CoPt5 (P-62m), (10-10) surface, 12.3 Å film by HSE06 -> DOS within ~0.2 eV of EF 0.485 states/eV per atom, DOS spin polarization near EF -55.05 %, maximum site-projected spin moment 2.564 Bohr magnetons
monoclinic Ba2SnAl (Cm) by PBEsol -> DOS within ~0.4 eV of EF 0.751 states/eV per atom
trigonal BaAl2Ti2O8 (P-3) by PBEsol -> calculated E_gap 4.80 eV
orthorhombic In2AsSb (Pmc21), (110) facet, 15.4-Å-thick slab by TM -> ionization energy 4.70 eV
tetragonal NpAsS (P4/nmm) by HISS -> calculated E_gap 0.00 eV
orthorhombic Bi4Se3O4 (Amm2), Bi-site Sn (Sn_Bi) (site 1 of 3), 8.33% Sn doping by r2SCAN -> lattice parameter along the a axis 8.361 Å, unit-cell parameter b 3.845 Å, lattice parameter c 13.86 Å, avg. dopant–NN distance (4 neighbors) 2.302 Å, relative change in volume per atom 2.112 %
rhombohedral magnesium iodide (MgI2) (R-3m), nanosheet, 2L by r²SCAN+rVV10 -> conduction-band effective mass 0.40 m_e
hexagonal GdCuIn (P-62m), (10-10) facet, 6.4-Å-thick slab by PBEsol -> ⟨dNN⟩ 2.768 Å, height difference between the highest and lowest nuclei in the film 4.957 Å, minimum atomic pair distance r_min 2.692 Å
monoclinic Mg2AgInS4 (Cm) by HSE06 -> calculated E_gap 1.76 eV
tetragonal Sr4ZnIn (P4/mmm), (110) facet, 11.2-Å-thick slab by HSE06 -> calculated E_gap 0.00 eV
monoclinic Mg2GaAl2 (P2/m), (100) facet, 13.0-Å-thick slab by r2SCAN -> ⟨dNN⟩ 2.772 Å, height difference between the highest and lowest nuclei in the film 11.43 Å, minimum atomic pair distance r_min 2.609 Å
orthorhombic magnesium orthosilicate (Mg2SiO4) (Cmc21) by AK13 -> calculated widest band gap in the vicinity of the Fermi level 6.493 eV, calculated energy of the lowest unoccupied state relative to the highest occupied state 6.493 eV; vs experimental value: Mg2SiO4 (forsterite, Pnma): band gap = 7.8 eV
monoclinic Sn2Pt2SSe7 (Cm), nanosheet, 2L by TASK (remark: doubtful) -> electron affinity χ 4.53 eV
monoclinic titanium disulfide (TiS2) (C2/m), nanosheet, 1L by r2SCAN -> ionization energy 6.07 eV
ScCuIn (P63/mmc), (11-20) surface, 6.7 Å film by r²SCAN+SOC (remark: doubtful) -> DOS within ~0.2 eV of EF 0.846 states/eV per atom
corundum-type vanadium sesquioxide (R-3c) by PBEsol+DMFT -> max. long-lived d moment (PM state) 1.630 Bohr magnetons, highest instantaneous on-site magnetic moment of the d electrons 2.061 Bohr magnetons